First-principles data

With DFT (PBEsol), we obtain for In substituting for Cd (site 2 of 2) in Be2Cd2Zn3S7 [Cm] (1 in 6) (remark: doubtful: the moment doesn't fit the electron count, so bands are partly filled on this k-mesh) a calculated largest gap near E_F of 1.518 eV and a calculated E_gap (HOMO-LUMO) of 0.000 eV.

Calculations on a neutral Ba vacancy in BaCoF6 [R-3m] (32-atom cell) with DFT (PBEsol) yield a mean density of states in a window of roughly ±0.4 eV centred on E_F of 0.522 states/eV per atom, a spin polarization near E_F of -97.76 %, a total spin magnetic moment of the cell of 6 Bohr magnetons and a highest spin magnetic moment among all atomic sites of 1.040 Bohr magnetons.

Calculations on a (110)-oriented MgZrRhIn surface [F-43m, No. 216] (t_film = 9.3 Å) with DFT (r2SCAN) yield an E_vac − E_F of 3.77 eV.

With rev-vdW-DF2, we obtain for a neutral v(Ba) center (next to 6 As and 8 Pd) in Ba2Pd3As3 [Immm, No. 71] (32-atom cell, chemical potentials of the pure elements) (remark: doubtful: it includes the strain energy of another functional's geometry) a ΔE_f of 4.14 eV.